Calculated properties

gallium telluride (Ga3Te4) (Fd-3m); GGA-PBEsol; cell volume per atom: 28.1 Å^3/atom
zirconium titanate (Cmmm), +0.75% uniaxial strain along [001]; PET-MAD-S 1.6+D3(BJ) (machine-learned potential); cell volume per atom: 11.6 Å^3/atom